| Crystal | Symmetry | System | Functional | Remark | Result |
|---|---|---|---|---|---|
| sodium vanadium oxide Na₇VO₆ | P2₁3, #198 | - | r2SCANh | - | theoretical band gap 3.31 eV |
| intermetallic Mg₂Nb₃W₅ | P2₁/m, #11 | - | DFT (r2SCAN) | - | volume 17.3 Å³/atom |
| SrCaSi | Pnma | - | hybrid DFT (HSE06) | - | theoretical least direct gap 0.86 eV; theoretical band gap with spin-orbit coupling 0.85 eV |
| yttrium zirconium niobium oxide YZr₂NbO₈ | I4̄2m, #121 | - | hybrid DFT (HSE06) | - | theoretical least direct gap 5.35 eV |
| ZrNbFe4 | F-43m | - | r2SCAN+rVV10 | - | magnetic moment 1.25 μB/atom |
| LaY₂RhAl₃Si₂ | Amm2, #38 | - | DFT (r2SCAN) | - | density 5.07 g/cm³; energy above competing phases 31 meV/atom; cohesive energy 5.04 eV/atom; states at Fermi level 0.28 per eV per atom |
| barium bismuth oxide Ba₄Bi₂O | I4mm, #107 | - | the RPA on the bulk modulus (on r2SCAN's orbitals) | - | bulk modulus by the RPA 35 GPa |
| SrCr3Ga5 | P4/nmm | - | DFT (r2SCAN) | - | volume 18.1 Å³/atom |
| intermetallic TaMn | P4/nmm, #129 | (001) face | DFT (r2SCAN) | - | surface energy 1.60 J/m2 |
| intermetallic Mn₃Zn | Cmcm, #63 | - | LDA, by a search for non-collinear orders | - | net moment with spins free to turn 0.00 μB per formula unit |
| intermetallic HfTiFe₃Ga | R3m, #160 | - | DFT (r2SCAN) | - | shear modulus 91 GPa; Young's modulus 225 GPa |
| defect stannite ZnGa2Se4 | I-42m | - | r2SCAN+rVV10 | - | volume 23.6 Å³/atom |
| hafnium niobium oxide HfNb₂O₇ | P2₁/c, #14 | - | r2SCAN+rVV10 | - | magnetic moment 0.00 μB/atom |
| Co3In | P21/m | - | DFT (r2SCAN) | the magnetic order is undecided | magnetic moment 1.31 μB/atom |
| U2ZnGa3 | P63/mmc | (11-20) surface | DFT (r2SCAN) | - | work function 4.06 eV |
| Co3MnSe4 | P-3m1 | - | r2SCAN+rVV10 | - | density 6.97 g/cm³; energy above competing phases 77 meV/atom; cohesive energy 4.04 eV/atom; states at Fermi level 0.41 per eV per atom |
| hafnium niobium carbide HfNb₅C₄ | C2/m, #12 | - | DFT (r2SCAN) | - | bulk modulus 234 GPa |
| zirconium chromium silicide Zr₂Cr₃Si₅ | C2/c, #15 | - | DFT (r2SCAN) | - | volume 14.6 Å³/atom |
| (BF3)(PF3) | P21 | - | r2SCAN+rVV10 | - | density 2.20 g/cm³; energy above competing phases 24 meV/atom; cohesive energy 4.65 eV/atom |
| Cs5InTe4 | I-42m | - | r2SCAN+rVV10 | - | volume 77.1 Å³/atom |
| calcium silver copper chloride CaAgCuCl₄ | Pm, #6 | - | DFT (r2SCAN) | - | magnetic moment 0.00 μB/atom |
| chromium vanadium oxide CrVO₃ | R3̄, #148 | double counting: following, bands: r2scan, kelvin: 600 | r2SCAN+DMFT at 600 K | - | magnetic ions' share of the states at the poorer edge of that gap 70 % |
| CrTa3N6 | P-1 | - | DFT (r2SCAN) | - | density 9.38 g/cm³; cohesive energy 6.76 eV/atom |
| scandium iridium silicide ScIrSi | Pnma, #62 | - | DFT (r2SCAN) | - | bulk modulus 181 GPa |
| wurtzite LaN | P63mc | - | DFT (r2SCAN) | - | magnetic moment 0.00 μB/atom |
| intermetallic MgHfAl | P3, #143 | - | DFT (r2SCAN) | - | density 6.47 g/cm³; energy above competing phases 43 meV/atom; cohesive energy 4.16 eV/atom; states at Fermi level 0.46 per eV per atom |
| yttrium cobalt carbide YCoC | P4₂/mmc, #131 | - | DFT (PBEsol) | - | shear modulus 64 GPa; Young's modulus 168 GPa |
| intermetallic ZrIn₂ | I4₁/amd, #141 | - | DFT (r2SCAN) | - | volume 22.1 Å³/atom |
| manganese aluminum silicide Mn₃AlSi₂ | P4mm, #99 | - | DFT (r2SCAN) | the magnetic order is undecided | magnetic moment 0.00 μB/atom |
| ordered MgSe₀.₆S₀.₄ | Cmc2₁, #36 | - | DFT (r2SCAN) | - | formation energy -1.54 eV/atom |
| FeScAlCrTe₆ | P1̄, #2 | - | r2SCAN+rVV10 | the magnetic order is undecided | largest atomic moment 3.42 μB; magnetisation 0.12 T; lead of parallel spins over the best other order -182 meV per magnetic atom |
| strontium molybdenum oxide SrMo₂O₆ | Pmma, #51 | - | DFT (r2SCAN) | the magnetic order is undecided | magnetic moment 0.22 μB/atom |